ScZr2Zn5 (I4/mmm), (100) surface, 6.6 Å film
functional: HISS
remark: doubtful: it includes the strain energy of another functional's geometry
surface energy σ: 1.64 J/m²

Pb3SSe2(010) (No. 11), 6.4 Å slab
functional: PBEsol
surface energy σ: 0.51 J/m²

IrCo5Ni (I4mm), (100) surface, 6.3 Å film
functional: BLYP
remark: doubtful: it includes the strain energy of another functional's geometry
surface energy σ: 2.00 J/m²

Ca4InPd(110) (No. 15), 14.5 Å slab
functional: vdW-DF2
remark: doubtful: it includes the strain energy of another functional's geometry
surface energy σ: 0.63 J/m²